{"compound": "Ta-V-Co compound Ta2V3Co", "space_group": "R-3m, #166", "method": "r2SCAN", "colour CIELAB (L*)": 83, "colour CIELAB (a*)": 0.00, "colour CIELAB (b*)": 3, "colour CIELAB (C*)": 3}
{"compound": "NpOsPN", "space_group": "P4/nmm", "method": "r2SCAN", "nearest neighbours (Np–N) [Å]": 2.27, "nearest neighbours (Os–P) [Å]": 2.32}
{"compound": "Eu-In compound EuIn2", "space_group": "P63/mmc, #194", "method": "r2SCAN", "interband ε2 (0.5 eV)": 18, "interband ε2 (0.75 eV)": 20, "interband ε2 (1 eV)": 17, "interband ε2 (1.25 eV)": 17, "interband ε2 (1.5 eV)": 22, "interband ε2 (2 eV)": 45}
{"compound": "Zr2Ru5InSi2 (zirconium ruthenium indium silicide)", "space_group": "P4/mbm, #127", "method": "r2SCAN", "absorption of a small sphere in water (400 to 700 nm) [μm²/μm³]": 9.2, "absorption of a small sphere in water (700 to 1350 nm) [μm²/μm³]": 2.9}